Calculated properties

PBEsol ΔSCF on r²SCAN+rVV10 geometries gives an N atom (in C6H17HfN2O2; bonded to 2 C and Hf; one of 2 alike) of the adsorbed product of the step O-Hf(NEtMe)3* + H2O2 → O-Hf(NEtMe)2(OOH)* + HNEtMe (earlier: Hf(NEtMe)4 binds at O-H and loses NEtMe as HNEtMe) on α-cristobalite SiO2 (101) with silanol number αOH = 4.9 nm⁻² (single silanols) (adsorbed at an areal density of 0.61/nm²) (remark: its lab check passed, but had no case like this; the product may have lower forms) a N 1s core ionization energy (relative to the vacuum level of the surface with no adsorbate, calibrated using one experimental peak) of 403.02 eV. HSE06 ΔSCF on r²SCAN+rVV10 geometries predicts that a surface N atom (bonded to 2 H and Si, and to Zr of the adsorbate; 0.1 Å above the adsorbate-free surface's top heavy atom) beside intact adsorbed ZrCl4 on a-Si3N4 surface at coverages of 4.3 nm⁻² for NH2 and 4.3 nm⁻² for NH (adsorbed at an areal density of 0.86/nm²) (remark: its lab check passed, but had no case like this; one small patch, and a learned potential made the glass; the surface is metastable, as it has a lower form) has a N 1s core ionization energy (relative to the vacuum level of the surface with no adsorbate, calibrated using one experimental peak) of 403.37 eV and a ΔEB(N 1s) relative to the substrate line of 2.30 eV.